First-principles data

compound; symmetry; method; calculated band gap [eV]; experiment
Rb3ScCl6; #225; r²SCAN; 4.59; -
Al2SnO5; Cmcm; HSE06; 5.10; -
beta-GaO(OH); -; HSE06; 5.21; GaO(OH) (α, orthorhombic, Pnma): optical gap = 5.27 eV (direct allowed, sol-gel film on quartz annealed at 300 C, UV-VIS absorption)
Tl2ZrSe3; #11; GW (G0W0 from HSE06); 1.38; -
Li2CaSiSe4; #121; HSE06; 2.74; -
KMgP; #194; r²SCAN; 1.58; -
Ga4SnSb2Se; #121; HSE06; 0.67; -
ZnTiF6; #148; r²SCAN; 4.63; -
ordered AlSn0.5Ge0.5S3; #43; G0W0 with spin-orbit coupling; 2.74; -
ordered Mg0.5Cd0.5GeAs2; #82; G0W0 with spin-orbit coupling; 1.14; -
ZnMoN2; P63mc; HSE06; 0.55; -
HfSbTe; #12; HSE06; 0.00; -
triclinic CoV2O6; -; HSE06; 2.92; -
K8Sb2Se; #71; HSE06; 1.07; -
Ca6ZrO8; Fm-3m; G0W0 with spin-orbit coupling; 6.82; -
Ag3PSe4; Pmn21; DD-r²SCANH with spin-orbit coupling; 1.53; -